Calculated properties

compound	space group	functional	result
Ta2Ni21B6	Fm-3m	r2SCAN meta-GGA	average partial charge on tantalum by Bader partitioning 1.46 e; average partial charge on nickel by Bader partitioning -0.06 e; average partial charge on boron by Bader partitioning -0.28 e
BaFeAgP	P4/nmm	r2SCAN meta-GGA	average partial charge on barium by Bader partitioning 1.23 e; average partial charge on iron by Bader partitioning 0.50 e; average partial charge on silver by Bader partitioning -0.42 e; average partial charge on phosphorus by Bader partitioning -1.30 e
SrCaZnIn	F-43m	r2SCAN meta-GGA	average partial charge on strontium by Bader partitioning 1.25 e; average partial charge on calcium by Bader partitioning 1.32 e; average partial charge on zinc by Bader partitioning -1.00 e; average partial charge on indium by Bader partitioning -1.58 e
Na₂CeYS₄	P2/m	r2SCAN meta-GGA	average partial charge on sodium by Bader partitioning 0.87 e; average partial charge on cerium by Bader partitioning 1.87 e; average partial charge on yttrium by Bader partitioning 2.04 e; average partial charge on sulfur by Bader partitioning -1.41 e
LiRaLaS₃	Pnma	r2SCAN+rVV10	average partial charge on lithium by Bader partitioning 0.87 e; average partial charge on radium by Bader partitioning 1.53 e; average partial charge on lanthanum by Bader partitioning 1.91 e; average partial charge on sulfur by Bader partitioning -1.44 e
CuSeO₄	C222₁	r2SCAN+U	average partial charge on copper by Bader partitioning 1.33 e; average partial charge on selenium by Bader partitioning 3.00 e; average partial charge on oxygen by Bader partitioning -1.08 e
HfSi₂	P6₂22	r2SCAN meta-GGA	average partial charge on hafnium by Bader partitioning 1.39 e; average partial charge on silicon by Bader partitioning -0.70 e
C₁₅H₁₇Cl₂NO₂	P-1	r2SCAN+rVV10	average partial charge on carbon by Bader partitioning 0.22 e; average partial charge on hydrogen by Bader partitioning 0.04 e; average partial charge on oxygen by Bader partitioning -1.18 e; average partial charge on nitrogen by Bader partitioning -1.06 e; average partial charge on chlorine by Bader partitioning -0.23 e
TlAs₃O₈	P-3	r2SCAN meta-GGA	average partial charge on thallium by Bader partitioning 0.86 e; average partial charge on arsenic by Bader partitioning 2.89 e; average partial charge on oxygen by Bader partitioning -1.19 e
Hf2ZnSb	P21/m	r2SCAN meta-GGA	average partial charge on hafnium by Bader partitioning 1.29 e; average partial charge on zinc by Bader partitioning -1.11 e; average partial charge on antimony by Bader partitioning -1.48 e
CsMnAs	P4/nmm	r2SCAN+rVV10	average partial charge on cesium by Bader partitioning 0.67 e; average partial charge on manganese by Bader partitioning 0.82 e; average partial charge on arsenic by Bader partitioning -1.48 e
RbCuMgF₆	Imma	r2SCAN meta-GGA	average partial charge on rubidium by Bader partitioning 0.94 e; average partial charge on copper by Bader partitioning 1.78 e; average partial charge on magnesium by Bader partitioning 1.79 e; average partial charge on fluorine by Bader partitioning -0.75 e
TiTaTe4	P-3m1	r2SCAN+rVV10	average partial charge on titanium by Bader partitioning 1.47 e; average partial charge on tantalum by Bader partitioning 1.32 e; average partial charge on tellurium by Bader partitioning -0.70 e
SrCu7O12	Im-3	r2SCAN meta-GGA	average partial charge on strontium by Bader partitioning 1.61 e; average partial charge on copper by Bader partitioning 1.40 e; average partial charge on oxygen by Bader partitioning -0.95 e
Ta₆W₂Mo	C2/m	r2SCAN meta-GGA	average partial charge on tantalum by Bader partitioning 0.28 e; average partial charge on tungsten by Bader partitioning -0.70 e; average partial charge on molybdenum by Bader partitioning -0.28 e
TbNi₂Si₂	I4/mmm	r2SCAN meta-GGA	average partial charge on terbium by Bader partitioning 1.62 e; average partial charge on nickel by Bader partitioning -0.59 e; average partial charge on silicon by Bader partitioning -0.22 e